β-Nb2N (P-31m), reaction: release_N2 / the RPA on a reaction (on r2SCAN's orbitals) / energy to give off N2 by the RPA: 5.90 eV per molecule